Q: What does r²SCAN give for an O atom (bonded to 1 Ga and 2 Zn; 2.83 Å from the defect) at an O vacancy holding one H (charge +1; as H on metal; the missing O was bonded to 2 In, 1 Ga and 1 Zn; nearest metals In at 2.0 Å, Zn at 2.1 Å, Ga at 2.2 Å, In at 2.8 Å and Zn at 3.2 Å) in InGaZnO4 (amorphous) (remark: such values missed their lab check; a learned potential made the glass)?
A: The C_Q (e²qQ/h) of ¹⁷O is 5.73 MHz and the electric-field-gradient (EFG) asymmetry η is 0.18.